Compound & Symmetry & Case & Functional & Remark & Result \\
\hline
Al₄Ca & I4/mmm & Al-Ca divacancy & r2SCAN & this method missed its lab check on diffusion in compounds; a lower path may exist & in-plane migration energy Em (⊥ c) 1.75 eV; sum of defect formation energy and basal-plane migration barrier, stoichiometric crystal at 300 °C 3.07 eV; basal-plane migration barrier relative to the lowest metastable state on the path 1.61 eV \\
SiH₂CH₃* → SiHCH₃* + H* on the Si-terminated NiSi₂(111) surface & - & - & harmonic transition-state theory on optB88-vdW//rev-vdW-DF2 & the same calculation in rev-vdW-DF2 missed its lab check on barriers & log10 of the forward rate constant in s⁻¹ at 200 °C 3.4; log10 of the forward rate constant in s⁻¹ at 300 °C 4.9; log10 of the forward rate constant in s⁻¹ at 400 °C 6.0; log10 of the reverse rate constant in s⁻¹ at 300 °C, per site at unit coverages 6.4 \\
CH₃CH₂OH* → CH₃CHOH* + H* on Rh(111) precovered with 9.9 CO/nm² & - & A = 1.01 nm² & harmonic transition-state theory on optB88-vdW//rev-vdW-DF2 & the same calculation in rev-vdW-DF2 missed its lab check on clean surfaces' barriers; the barrier may be too high, as the path starts above the reactants' lowest state; the barrier may be too low, as DFT didn't follow the whole path & log10 of the forward rate constant in s⁻¹ at 200 °C 7.4; log10 of the forward rate constant in s⁻¹ at 300 °C 8.3; log10 of the forward rate constant in s⁻¹ at 400 °C 9.0 \\
Cu2O(100) with 5.6 bridging OH per nm² (a model of copper's native oxide) & - & reaction O-H* + SiMe2(NMe2)2 → O-SiMe2(NMe2)* + HNMe2 (SiMe2(NMe2)2 = bis(dimethylamino)dimethylsilane), 1.43 nm² cell & optB88-vdW//r2SCAN+rVV10 & r2SCAN+rVV10 missed its lab check on barriers & activation barrier from the adsorbed state 0.85 eV; TS energy relative to separated reactants -0.26 eV \\
InGaZnO₄ in the amorphous state & - & O atom (bonded to 2 In and 1 Ga; 3.48 Å from the defect) at interstitial H (charge +1; as a hydroxyl; nearest metals Ga at 2.4 Å, Ga at 2.5 Å, In at 2.5 Å, In at 2.6 Å and Zn at 3.3 Å) & r2SCAN & such values missed their lab check; a learned potential made the glass & NQCC C_Q for ¹⁷O 5.24 MHz; electric field gradient asymmetry parameter 0.43 \\
BaPtCd2 & Cmcm & r2SCAN structure, axes a < c < b & LAK & - & ρ₀λ product along a (constant mean free path approximation) 14.8 ×10⁻¹⁶ Ω m²; product of bulk resistivity and electron mean free path for current along b, with constant mean free path 29.9 ×10⁻¹⁶ Ω m²; resistivity–mean free path product for transport along c, constant-λ approximation 19.3 ×10⁻¹⁶ Ω m²; ρ0λ from the directionally averaged conductivity in the constant-mean-free-path approximation 19.7 ×10⁻¹⁶ Ω m² \\
orthorhombic Hf₀.₅Zr₀.₅O₂(100) film on an amorphous SiO₂ substrate & - & O atom (bonded to 1 Si at 1.63 Å and 1 Zr at 2.02 Å with an angle of 164°; at the interface) in a stack & r2SCAN ΔSCF on HSE06 geometries & atoms' shifts narrowly missed their lab check; one small model of the interface; the alloy is an ordered stand-in & O 1s core-level shift (CLS) from the average BE inside the orthorhombic Hf₀.₅Zr₀.₅O₂ layer 0.45 eV \\
α-cristobalite SiO2(101) with 4.9 single silanols per nm² & - & surface O atom (bonded to H, and to Cl of the adsorbate; accepting an H bond from O, donating an H bond to O; 1.4 Å above the adsorbate-free surface's top heavy atom) beside reacted ClF3 (split into ClF2HO (with OH from the slab, with no bond to the surface) and F (on Si)), coverage 0.61 per nm² & r2SCAN on r2SCAN+rVV10 geometries & other products may be lower & O Bader charge (ground state) -0.97 e; O Bader charge (core-hole state, incl. hole charge) -0.64 e \\
clean (100) surface of TiN & - & full inhibitor layer of methoxytrimethylsilane (bound by SiMe3(OMe) → SiC4H11O* + ½ H2), 1.78 nm² periodic slab, molecular surface concentration 2.2 nm⁻² & r2SCAN+rVV10 & its electronic state is in doubt; this layer may not form & average length of the C–Ti bonds anchoring the molecules to the surface 2.21 Å; average length of the O–Ti bonds anchoring the molecules to the surface 2.22 Å; average Bader charge on each molecule's largest adsorbed fragment -0.62 e; Δμz of the cell relative to the uninhibited surface, with z along the outward normal and positive meaning positive end outward -0.01 e Å \\
reaction CH₂FCH₂(g) + e⁻ → CH₂F⁺(g) + CH₂(g) + 2e⁻ & - & parent molecule: 2-fluoroethyl radical & B2GP-PLYP-D3(BJ)//ωB97X-D3(BJ) & not checked against measurements & minimum energy thermochemically required for the reaction at 0 K 13.24 eV \\
2H-AlN & - & aluminum-site vacancy complexed with boron at the aluminum position, charge 0, spin 3/2, about C1 symmetry, nucleus: N with 3 Al at 1.86 to 1.88 Å, 3.76 Å from the atom with the most spin & PBEsol on HSE06 geometries & - & ¹⁴N isotropic hyperfine coupling constant 7.20 MHz; b(¹⁴N) in A∥ = a + 2b 8.85 MHz; quadrupolar coupling constant CQ for nitrogen-14 3.82 MHz; Voronoi spin population of the atom 0.599 electrons \\
Ir on Ti's site in amorphous Ti47N33O20 & - & mean over sites & PBEsol on r2SCAN geometries & not checked against measurements; a learned potential made the glass; some hops don't start from their lowest state; sites were chosen for an easy hop of the host's atom & E_bind to an adjacent Ti vacancy (> 0 for attraction) -0.27 eV; vacancy-mediated migration barrier into an adjacent Ti vacancy 1.24 eV; vacancy-mechanism activation energy referenced to Ti self-diffusion, ΔEm − Eb with Eb positive for attraction 0.42 eV \\
vacant Ga site with added H near the interface between amorphous HfO₂ and the amorphous InGa₃Zn₂O₈ beneath it & - & depth in a-InGa₃Zn₂O₈ = 3.0 Å, relative to interface 1 & HSE06 & one site in one model; the defect moves or rebonds away from this site; includes a wider rearrangement of the stack; the passivant doesn't stay bonded at the defect; an unsure charge correction; not checked against measurements & Eb (positive if bound) vs. interstitial H 4.9 Å into amorphous InGa₃Zn₂O₈, EF at the valence band maximum of amorphous InGa₃Zn₂O₈ 0.84 eV \\
freestanding HfO₂ membrane with (010) faces and 2 cation layers, derived from the antipolar orthorhombic Pbca polymorph & - & indexing cell: 10.0 × 5.2 × 5.0 Å, adsorbates: none & r2SCAN on r2SCAN+rVV10 geometries & not checked against measurements; the film left that phase as it relaxed, and what it became depends on the search & surface excess energy per unit area relative to the parent crystal, averaged over both sides 1.465 J/m^2; ΔE_tot w.r.t. the bulk P21/c phase 1193.6 meV per cation; magnitude of the vacuum potential step across the slab 0.00 eV \\
short-circuited W(110)/Hf₀.₅Zr₀.₅O₂(001)/W(110) capacitor with a polar Pca2_1 film & - & 8 cation planes thick, ordered alloy, bcc W strained to fit the film, abrupt single-domain model, polarization counted from cubic fluorite, with 1/2 O removed and 1/2 F added for each outermost cation at its top interface, at the top electrode & LDA on r2SCAN+rVV10 geometries & the same calculation in r2SCAN+rVV10 missed its lab check; includes any change in the interface's bonding & change in electron barrier height on polarisation reversal (pointing away from the electrode minus towards it) -0.31 eV \\
β-N₄Si₃ & P6₃/m & selenium at the nitrogen position, at the N site with 3 Si neighbors (average distance 1.73 Å), spin moment 1 μB in the 0 charge state and 0 μB in the -1 charge state & HSE06 & one charge is never the lowest (negative U); such values missed their lab check & emission FWHM at 0 K for electron capture in charge state 0 0.64 eV; emission bandwidth at 0 K for hole capture by a center of charge -1 0.61 eV \\
amorphous phase of In-Ga-Zn-O with 5:1:3 cation stoichiometry & - & O atom (neighbours Ga at 1.89 Å (which has 5 O), Zn at 2.06 Å (5 O), In at 2.10 Å (6 O), In at 2.12 Å (5 O)), quenched, defect-free, sample ID 3, 1 eV broadening applied, energy calibrant: measured ZnO peak & LAK with a full core hole on r2SCAN geometries & not checked against measurements; a learned potential made the glass & X-ray absorption cross-section σ at O K-edge peak 1 of 3 1.15 Mb; O K-edge absorption cross section at the 2nd of 3 peaks 0.57 Mb; O K-edge absorption cross section at the 3rd of 3 peaks 0.58 Mb \\
SiMe3(NHSiMe3) adsorbed on a free monolayer of MoS2 & - & molecular adsorbate, areal density 0.72 nm⁻² & r2SCAN+rVV10 & - & minimum nonbonded H(ads)···S(surf) distance 2.88 Å \\
Si₂H₆(ads) → SiH₃SiH₂(ads) + H(ads) on TiSi(210) (Si termination, b < c < a setting) & - & - & optB88-vdW//rev-vdW-DF2 & the same calculation in rev-vdW-DF2 missed its lab check; the barrier may be far too high, as the path may not begin at the reactant's lowest pose & ETS relative to the gas-phase reactant -1.28 eV \\
amorphous Ga-Zn oxide (Ga:Zn = 1:1) & - & O atom (bonded to 2 Ga and 1 Zn at 1.89 to 1.95 Å), defect-free, quenched sample 2 & HSE06 on r2SCAN geometries & such values missed their lab check; a learned potential made the glass & NQCC C_Q for ¹⁷O 3.85 MHz \\
amorphous phase of In-Ga-Zn-O with 1:1:2 cation stoichiometry & - & O atom (neighbours Zn at 1.94 Å (which has 4 O), In at 2.13 Å (5 O), In at 2.27 Å (4 O), In at 2.38 Å (5 O); 3.78 Å from the defect) at an O vacancy (charge 0; the missing O was bonded to 2 In and 1 Ga; nearest metals In at 2.0 Å, In at 2.4 Å, Ga at 2.6 Å, Zn at 3.1 Å and In at 3.8 Å), 1 eV line broadening, absolute energy scale set by the measured peak of ZnO & r2SCAN with a full core hole & not checked against measurements; a learned potential made the glass & X-ray absorption cross-section σ at O K-edge peak 1 of 4 0.93 Mb; O K-edge absorption cross section at the 2nd of 4 peaks 0.68 Mb; O K-edge absorption cross section at the 3rd of 4 peaks 0.87 Mb; oxygen K-edge X-ray absorption cross section at peak 4 of 4 0.35 Mb \\
reaction Al(N(CH3)2)2(acac)* → Al(N(CH3)2)2* + acac* on Al-terminated RuAl(100) & - & acac: acetylacetonate & harmonic transition-state theory on optB88-vdW//rev-vdW-DF2 & the same calculation in rev-vdW-DF2 missed its lab check on barriers & log10 of the forward rate constant in s⁻¹ at 200 °C -6.5; log10 of the forward rate constant in s⁻¹ at 300 °C -3.1; log10 of the forward rate constant in s⁻¹ at 400 °C -0.8; log10 of the reverse rate constant in s⁻¹ at 300 °C, per site at unit coverages 5.3; log10 γ at 300 °C, γ = reaction probability per gas-surface collision 0.0 \\
CaIn & Pm3̄m & relaxed using the r2SCAN functional & r2SCAN + Boltzmann transport with a constant relaxation time & this method missed its lab check on Hall coefficients for a constant mean free path; the lattice has imaginary phonons at 295 K in one or more functionals; the mean Hall coefficient's sign depends on the scattering that is assumed & ordinary Hall effect (OHE) coefficient at 295 K (weak field, negative for electrons) -0.304 ×10⁻¹⁰ m³/C \\
one Rh atom on free-standing pristine monolayer h-BN, at 6% biaxial tension & - & at the transition state for passing through & r2SCAN+rVV10 & - & deformation energy of the sheet 7.52 eV \\